Calculated properties

Formula & Symmetry & Case & Theory & Remark & Result \\
\hline
aqueous-phase complex formation equilibrium [Ga(H₂O)₆]³⁺ + CN⁻ ⇄ [Ga(CN)(H₂O)₅]²⁺ + H₂O & - & ligand, in any protonation state: cyanide & ωB97M-V/SMD//B3LYP-D4 with 12 explicit outer waters & this method missed its lab check; the method's mean absolute error on like measurements is 1.8 log units & lg K for complex formation at 25 °C 7.2; standard Gibbs energy of reaction (Δ_rG°) at 25 °C -41.3 kJ mol⁻¹ \\
barium nickel boride BaNi₁₂B₆ & R3̄m, rhombohedral & after r2SCAN structural relaxation & DFT-r2SCAN & - & average Fermi velocity 2.85 ×10⁵ m/s \\
otherwise H-covered 4H-SiC(000-1) & - & reaction SiH3* + H* → SiH2* + H2(g) (elimination from an adsorbed fragment; the group's H leaves with the other site's H) at two neighbouring top atoms (C-SiH3 and C-H), 0.98 nm² cell & HSE06-D3(BJ)//r2SCAN+rVV10 with a ωB97M-V cluster correction & not checked against measurements & barrier height ΔE‡ 3.96 eV; E(TS) − E(adsorbed products) 1.98 eV \\
the reaction CCHCH2O* + O* → CCHCHO* + OH* on Co(0001) & - & - & optB88-vdW//rev-vdW-DF2 & the same calculation in rev-vdW-DF2 missed its lab check & E_a relative to separately adsorbed reactants 1.15 eV \\